First-principles data

Task: estimate the DFT-r2SCAN result for a Ga atom (bonded to 4 O; 2.90 Å from the defect) at interstitial H (charge -1; as H on metal; nearest metals Ga at 1.6 Å, Ga at 2.9 Å, In at 3.4 Å, In at 3.4 Å and Ga at 3.5 Å) in amorphous In-Ga oxide (In:Ga = 1:5) (remark: not checked against measurements; a learned potential made the glass; usually not the lowest form at this charge; without the cell's charged background, about 0.2 eV higher per unit of positive charge; with the core hole its sign may differ).
Answer: Ga 1s XPS binding energy shift (initial-state approximation) referenced to the mean of all Ga sites in the defect-free film 0.07 eV and initial-state Ga 1s core-level shift (CLS) from the same atom's binding energy in the pristine structure 0.05 eV